Compound  Symmetry  Case  Theory  Remark  Result
L12 Pt3Ag  Pm-3m  +0.5% isotropic strain within the (110) plane  WC  -  density of states within about 0.2 eV of the Fermi energy 0.878 states/eV per atom
PdPtZn2  P4/mmm  -  GGA-PBE  -  density of states within about 0.2 eV of the Fermi energy 0.318 states/eV per atom; mean Fermi speed 7.974 10⁵ m/s
ScVInC  P-6m2  -  GGA-PBEsol  -  density of states within about 0.2 eV of the Fermi energy 0.494 states/eV per atom
YCoGa5  P4/mmm  -  r²SCAN  -  density of states within about 0.2 eV of the Fermi energy 0.265 states/eV per atom
ordered Si0.5Ge0.5  P63/mmc  -  GGA-PBEsol  -  density of states within about 0.2 eV of the Fermi energy 0.364 states/eV per atom; mean Fermi speed 11.19 10⁵ m/s; Hill shear modulus 27.72 GPa; VRH-averaged elastic modulus E 74.75 GPa; ΔE relative to P3m1 247.4 meV/atom
Ti2CGe  P63/mmc  keeping the Ti2CSn lattice  SCAN  -  density of states within about 0.2 eV of the Fermi energy 0.473 states/eV per atom
TiS  P63/mmc  -0.8% uniaxial strain along [0001]  GGA-PBEsol  -  density of states within about 0.2 eV of the Fermi energy 0.582 states/eV per atom; elastic strain energy 0.929 meV/atom; uniaxial stress σ (positive in tension) -2.029 GPa
ScMn2Sb2  P-3m1  -  r²SCAN  -  density of states within about 0.2 eV of the Fermi energy 0.608 states/eV per atom; largest single-site spin moment (m_max) 3.859 Bohr magnetons
Ti3CoPd2Ge3  Amm2  ε_[100] = +1%, uniaxial  LDA  -  density of states within about 0.2 eV of the Fermi energy 0.799 states/eV per atom
CeSb  Fm-3m  -2% isotropic strain within the (001) plane  GGA-PBEsol  doubtful  density of states within about 0.2 eV of the Fermi energy 3.029 states/eV per atom; spin polarization P close to the Fermi level 80.54 %
rocksalt NbC  -  -  BLYP  -  density of states within about 0.2 eV of the Fermi energy 0.399 states/eV per atom; mean Fermi speed 7.530 10⁵ m/s; directionally averaged bare plasma frequency 7.136 eV; direction-averaged ρλ 7.383 10⁻¹⁶ Ω m²
TaSnS4  -  sheet, -1.2% biaxial strain in its plane  LDA  -  density of states within about 0.2 eV of the Fermi energy 0.386 states/eV per atom; average in-plane stress (tensile positive) -1.159 N/m
LiAu2Sb2  I4/mmm  -  GGA-PBE  -  density of states within about 0.2 eV of the Fermi energy 0.275 states/eV per atom
TiCoPt2Al2  Amm2  -  r²SCAN  -  density of states within about 0.2 eV of the Fermi energy 0.508 states/eV per atom; spin polarization P close to the Fermi level 26.22 %; largest single-site spin moment (m_max) 1.242 Bohr magnetons
TiNb4C2N3  R-3m  at 5 GPa  r²SCAN  doubtful  density of states within about 0.2 eV of the Fermi energy 0.372 states/eV per atom
Zr2Nb2Si3Ge  Pm  -  GGA-PBE  -  density of states within about 0.2 eV of the Fermi energy 0.490 states/eV per atom